Computed values

| Formula | Space group | Case | measured | Method | Remark | Result |
|---|---|---|---|---|---|---|
| Mg₃HgSn₄As₈ | #81 | - | - | r2SCANh | - | formation energy per atom -0.34 eV/atom |
| Ag2Au8Al | C2/m | (51-1) surface | - | RPBE | - | work function 4.81 eV |
| Cs3Bi2(PO4)3 | C2/c | - | - | r²SCAN | - | bulk modulus B0 37 GPa |
| Zn₄Ta₂O₉ | #60 | - | - | r²SCAN | - | shear modulus 56 GPa; elastic modulus 151 GPa |
| Ba₄AgMo₅O₂₀ | #2 | - | - | r2SCANh | - | calculated density 4.99 g/cc; E_compound − E_competing phases 39 meV/atom |
| BeGaPSe | #160 | - | - | r2SCAN+rVV10 | - | calculated band gap Eg 1.87 eV |
| La₄Pt₆O₁₉(211) surface | #197 | - | - | r²SCAN | - | γ_surf 1.52 J m-2 |
| CaO | - | spin polarisation off | CaO (NaCl type, Fm-3m): smallest direct gap = 6.88 eV (single crystal, 2 K, direct gap at X point) | r²SCAN | - | calculated smallest direct gap 4.58 eV |
| Ca₂MgTaO₅F | #7 | - | - | HSE | - | calculated band gap Eg 6.29 eV |
| Ba3IrO6 | P21/c | - | - | r²SCAN | - | shear modulus 25 GPa; elastic modulus 68 GPa |
| Fe₃NiAl₄(101) surface | #123 | - | - | r²SCAN | - | γ_surf 2.20 J m-2 |
| Ba2TiO3(O2) | P212121 | - | - | r²SCAN | - | shear modulus 35 GPa; elastic modulus 89 GPa |
| YBiO2Cl2 | Pmm2 | - | - | PBE0 | - | net magnetization 0.00 μ_B/atom |
| NbMnCo(001) surface | #74 | - | - | r²SCAN | - | γ_surf 2.66 J m-2 |
| Y₄Hf₅N₁₀ | #12 | - | - | r²SCAN | - | calculated density 8.95 g/cc; E_compound − E_competing phases 69 meV/atom; crystal binding energy relative to isolated atoms 6.97 eV/atom; density of states at the Fermi level 0.15 per eV per atom |
| antiperovskite Ca₃SbN(210) surface | - | - | - | r²SCAN | - | γ_surf 1.10 J m-2 |
| ZnIn₂SiP₄ | #7 | - | - | r2SCAN+rVV10 | - | shear modulus 43 GPa; elastic modulus 110 GPa |
| Ti₃Os₅Ge₂(0001) surface | #166 | - | - | r2SCAN+rVV10 | may be polar | γ_surf 3.25 J m-2 |
| TaNi₄Al₃ | #166 | - | - | r²SCAN | - | formation energy per atom -0.53 eV/atom |
| CaY2Se4 | I-42d | - | - | a fit to the RPA's screening (on r2SCAN's bands) | - | inverse screening length μ 1.29 Å⁻¹ |
| Ba2Sc2O5 | Pc | - | - | HSE | - | calculated band gap Eg 3.07 eV |
| KNb₆Ga₂Sn₂Sb₄ | #191 | - | - | r2SCAN+rVV10 | - | cell volume per atom 25.6 Å³/atom |
| GeSiS₃ | #1 | - | - | r²SCAN | - | calculated density 2.51 g/cc; E_compound − E_competing phases 39 meV/atom; crystal binding energy relative to isolated atoms 4.00 eV/atom |
| V5O12 | Pmmn | - | - | r²SCAN | - | calculated density 3.50 g/cc; E_compound − E_competing phases 45 meV/atom; crystal binding energy relative to isolated atoms 5.84 eV/atom; density of states at the Fermi level 0.20 per eV per atom |
| Na₂La₂AlV₂O₁₀ | #139 | - | - | r²SCAN | - | formation energy per atom -3.03 eV/atom |
| SrSiO₃ | #194 | - | SrSiO3 (C2/c): formation enthalpy = -3.3868 eV/atom (298 K) | r²SCAN | - | formation energy per atom -3.03 eV/atom |
| Y10O9(O2)6 | C2/m | - | - | r2SCAN+rVV10 | - | bulk modulus B0 150 GPa |
| Dy(CN₂)F | #63 | B dopant on a C site | - | derived from HSE06, and from the study of a defect (r2SCAN, against HSE06's band edges, with one trapped carrier's self-interaction removed) | 4f levels left out | depth of the dopant acceptor level from the nearest band edge 0.87 eV |
| Tl2MoO4 | C2 | - | - | r²SCAN | - | calculated band gap Eg 3.51 eV |
| Hf8C3N4 | C2/m | neutral N vacancy, N-rich | - | r²SCAN | - | E_f 3.53 eV |
| Bi₂SCl₄ | #11 | neutral Bi vacancy defect, Bi-rich chemical potentials | - | r2SCAN+rVV10 | - | E_f 3.31 eV |
| Ti₁₁Ta₇Sn₉C₁₂ | #8 | - | - | r²SCAN | - | bulk modulus B0 158 GPa |